According to HSE (33% exact exchange) defect and phase energies in mass action, ZnSe (dopant: Li, doping density: 10^17.7/cm³, growth: 850 °C at anion share 1) has a supersaturation of -0.522 eV.

At the HSE (33% exact exchange) defect energies in mass action level, GaAs with 40% GaP, doped with 10^19.05 cm⁻³ Be, grown at 850 °C with anion share 0.7 shows a supersaturation of -0.121 eV.

According to HSE06 defect energies in mass action, 4H-SiC:Ga ([Ga] = 10^20.6 cm⁻³, growth temperature 2200 °C, anion share 1) has a supersaturation of 0.858 eV.

At the VASP (PBEsol) level, CuGaS2 doped to 10^18.5 cm⁻³ with lithium, grown at 675 °C in 10^−1.5 bar of hydrogen with anion and copper shares of 1 and 1 respectively, and subsequently annealed at 375 °C (remark: hydrogen from H2 or its compound with the anion, whichever gives it the lower chemical potential) shows a supersaturation of -0.637 eV.

According to HSE (33% exact exchange) defect and phase energies in mass action, GaP (dopant: Mg, doping density: 10^18.3/cm³, growth: 900 °C at anion share 0.6) has a supersaturation of 0.0864 eV.

At the HSE (33% exact exchange) defect and phase energies with PBEsol corrections in mass action level, GaAs grown in a hydrogen ambient (10^−1 bar, 600 °C, anion share 0.5) with Zn at a doping level of 10^16.6 cm⁻³ and given a post-growth anneal at 450 °C shows a supersaturation of -1.01 eV.